PBEsol run on system with formula Ga2In2As3P finished: formation enthalpy from the binaries = 36.4 meV per atom